Simulation summary

SnRuSrBaO6 (space group I-4)
functional: DFT-LDA
V/N: 12.6 Å³/atom